DFT results

When Ba2Pd3GaSn4 (P-4m2) is calculated with r²SCAN, the number of 5p electrons per barium atom in filled states is 6.0, the occupied Ba 5p band centre relative to EF is -13.49 eV, the number of 4d electrons per palladium atom in filled states is 9.4, the occupied Pd 4d band centre relative to EF is -3.05 eV, the number of 4s electrons per gallium atom in filled states is 1.2 and the occupied Ga 4s band centre relative to EF is -6.33 eV.

When Au2Yb (#139) is calculated with r²SCAN, the number of 5d electrons per ytterbium atom in filled states is 2.2, the occupied Yb 5d band centre relative to EF is -3.31 eV, the number of 4f electrons per ytterbium atom in filled states is 13.6, the occupied Yb 4f band centre relative to EF is -0.69 eV, the number of 5d electrons per gold atom in filled states is 9.7 and the occupied Au 5d band centre relative to EF is -4.51 eV.

We ran r2SCAN+rVV10 on Ba10N5Cl4F (R-3m) and found that its number of 5p electrons per barium atom in filled states is 5.9, its occupied Ba 5p band centre relative to the VBM is -12.57 eV, its number of 2p electrons per nitrogen atom in filled states is 4.8, its occupied N 2p band centre relative to the VBM is -0.47 eV, its number of 3p electrons per chlorine atom in filled states is 5.7 and its occupied Cl 3p band centre relative to the VBM is -4.71 eV.

We ran r²SCAN on BaSrSi2 (Pmc21) and found that its number of 5p electrons per barium atom in filled states is 6.0, its occupied Ba 5p band centre relative to EF is -13.97 eV, its number of 3p electrons per silicon atom in filled states is 3.6 and its occupied Si 3p band centre relative to EF is -2.44 eV.

We ran r²SCAN on ordered Ba0.5Sr0.5Ni2Sn (#187) and found that its number of 5p electrons per barium atom in filled states is 6.0, its occupied Ba 5p band centre relative to EF is -13.95 eV, its number of 3d electrons per nickel atom in filled states is 9.0, its occupied Ni 3d band centre relative to EF is -1.61 eV, its number of 5s electrons per tin atom in filled states is 1.5 and its occupied Sn 5s band centre relative to EF is -8.14 eV.

When AuNb3 (#65) is calculated with r²SCAN, the number of 4d electrons per niobium atom in filled states is 4.3, the occupied Nb 4d band centre relative to EF is -1.79 eV, the number of 5d electrons per gold atom in filled states is 9.6 and the occupied Au 5d band centre relative to EF is -5.19 eV.

We ran r²SCAN on PdNiSe2 (#2) and found that its number of 3d electrons per nickel atom in filled states is 8.6, its occupied Ni 3d band centre relative to EF is -2.40 eV, its number of 4d electrons per palladium atom in filled states is 9.0, its occupied Pd 4d band centre relative to EF is -2.83 eV, its number of 4p electrons per selenium atom in filled states is 4.4 and its occupied Se 4p band centre relative to EF is -3.60 eV.

We ran r²SCAN on Sn7AuHf10 (#162) and found that its number of 5d electrons per hafnium atom in filled states is 3.2, its occupied Hf 5d band centre relative to EF is -1.97 eV, its number of 5d electrons per gold atom in filled states is 9.5, its occupied Au 5d band centre relative to EF is -5.57 eV, its number of 5s electrons per tin atom in filled states is 1.3 and its occupied Sn 5s band centre relative to EF is -8.02 eV.

When Mg4AgZn3 (R-3m) is calculated with r²SCAN, the number of 4d electrons per silver atom in filled states is 9.9, the occupied Ag 4d band centre relative to EF is -5.60 eV, the number of 3d electrons per zinc atom in filled states is 10 and the occupied Zn 3d band centre relative to EF is -7.73 eV.

When Ba2GdC2O6F3 (#60) is calculated with r²SCAN, the number of 2p electrons per carbon atom in filled states is 1.4, the occupied C 2p band centre relative to the VBM is -5.64 eV, the number of 2p electrons per oxygen atom in filled states is 4.8, the occupied O 2p band centre relative to the VBM is -2.85 eV, the number of 2p electrons per fluorine atom in filled states is 5.7 and the occupied F 2p band centre relative to the VBM is -2.92 eV.

When PtIr2RhLa6 (#146) is calculated with r²SCAN, the number of 5d electrons per lanthanum atom in filled states is 2.0, the occupied La 5d band centre relative to EF is -2.34 eV, the number of 4f electrons per lanthanum atom in filled states is 0.2, the occupied La 4f band centre relative to EF is -2.31 eV, the number of 4d electrons per rhodium atom in filled states is 8.4 and the occupied Rh 4d band centre relative to EF is -2.59 eV.

When KBaInSb2 (C2/m) is calculated with r2SCAN+rVV10, the number of 5p electrons per indium atom in filled states is 1.9, the number of 5s electrons per antimony atom in filled states is 1.7, the occupied Sb 5s band centre relative to the VBM is -8.62 eV, the number of 5p electrons per antimony atom in filled states is 4.2 and the occupied Sb 5p band centre relative to the VBM is -1.56 eV.

When NiVAs (#62) is calculated with r²SCAN, the number of 3d electrons per vanadium atom in filled states is 4.0, the occupied V 3d band centre relative to EF is -1.90 eV, the number of 3d electrons per nickel atom in filled states is 8.9, the occupied Ni 3d band centre relative to EF is -2.45 eV, the number of 4s electrons per arsenic atom in filled states is 1.6 and the occupied As 4s band centre relative to EF is -12.84 eV.

We ran r2SCAN+rVV10 on In2Sb3 (R-3m) and found that its number of 5s electrons per indium atom in filled states is 1.4, its occupied In 5s band centre relative to EF is -4.83 eV, its number of 5p electrons per indium atom in filled states is 1.7, its number of 5s electrons per antimony atom in filled states is 1.6, its occupied Sb 5s band centre relative to EF is -9.24 eV and its number of 5p electrons per antimony atom in filled states is 3.3.

We ran r²SCAN on In3Mo4Zr2C3 (#15) and found that its number of 4d electrons per zirconium atom in filled states is 3.0, its occupied Zr 4d band centre relative to EF is -3.05 eV, its number of 4d electrons per molybdenum atom in filled states is 5.1, its occupied Mo 4d band centre relative to EF is -3.13 eV, its number of 5s electrons per indium atom in filled states is 1.1 and its occupied In 5s band centre relative to EF is -6.20 eV.

When K2PoCl8 (#12) is calculated with r2SCAN+rVV10, the number of 3p electrons per potassium atom in filled states is 6.0, the occupied K 3p band centre relative to the VBM is -11.53 eV, the number of 6p electrons per polonium atom in filled states is 2.4, the number of 3p electrons per chlorine atom in filled states is 5.4 and the occupied Cl 3p band centre relative to the VBM is -1.47 eV.

We ran r²SCAN on K3AcB2O6 (#164) and found that its number of 3p electrons per potassium atom in filled states is 5.9, its occupied K 3p band centre relative to the VBM is -12.77 eV, its number of 6d electrons per actinium atom in filled states is 1.1, its occupied Ac 6d band centre relative to the VBM is -3.00 eV, its number of 5f electrons per actinium atom in filled states is 0.5 and its occupied Ac 5f band centre relative to the VBM is -2.24 eV.

When Rb5Cs2O2Cl3 (#139) is calculated with r2SCAN+rVV10, the number of 5p electrons per cesium atom in filled states is 5.9, the occupied Cs 5p band centre relative to the VBM is -9.49 eV, the number of 4p electrons per rubidium atom in filled states is 6.0, the occupied Rb 4p band centre relative to the VBM is -11.57 eV, the number of 2p electrons per oxygen atom in filled states is 5.5 and the occupied O 2p band centre relative to the VBM is -0.57 eV.

We ran r²SCAN on Al9Ag2La3 (#71) and found that its number of 5d electrons per lanthanum atom in filled states is 2.4, its occupied La 5d band centre relative to EF is -2.17 eV, its number of 4f electrons per lanthanum atom in filled states is 0.1, its occupied La 4f band centre relative to EF is -1.73 eV, its number of 4d electrons per silver atom in filled states is 9.7 and its occupied Ag 4d band centre relative to EF is -5.73 eV.

When Sc2GeAs (Cmcm) is calculated with r²SCAN, the number of 3d electrons per scandium atom in filled states is 1.9, the occupied Sc 3d band centre relative to EF is -2.24 eV, the number of 4s electrons per germanium atom in filled states is 1.4, the occupied Ge 4s band centre relative to EF is -8.85 eV, the number of 4p electrons per germanium atom in filled states is 3.1 and the occupied Ge 4p band centre relative to EF is -2.93 eV.

When InRhHf (#63) is calculated with r²SCAN, the number of 5p electrons per indium atom in filled states is 2.4 and the occupied In 5p band centre relative to EF is -3.50 eV.

We ran r²SCAN on RbF2 (#139) and found that its number of 4p electrons per rubidium atom in filled states is 6.0, its occupied Rb 4p band centre relative to the VBM is -6.51 eV, its number of 2p electrons per fluorine atom in filled states is 5.4 and its occupied F 2p band centre relative to the VBM is -0.92 eV.

When Cr2GdK2RbO8 (#5) is calculated with r2SCAN+U, the number of 4p electrons per rubidium atom in filled states is 6.0, the occupied Rb 4p band centre relative to the VBM is -10.69 eV, the number of 3p electrons per potassium atom in filled states is 6.0, the occupied K 3p band centre relative to the VBM is -13.59 eV, the number of 5d electrons per gadolinium atom in filled states is 1.2 and the occupied Gd 5d band centre relative to the VBM is -4.51 eV.

When Sn3Pd2Ba3 (#63) is calculated with r²SCAN, the number of 5p electrons per barium atom in filled states is 6.0, the occupied Ba 5p band centre relative to EF is -13.95 eV, the number of 4d electrons per palladium atom in filled states is 9.5, the occupied Pd 4d band centre relative to EF is -2.89 eV, the number of 5s electrons per tin atom in filled states is 1.6 and the occupied Sn 5s band centre relative to EF is -7.04 eV.